Calculated properties

Q: What does DFT (r2SCAN) give for GaZnMg [Pnma]?
A: The atomic volume is 17.4 A^3/atom.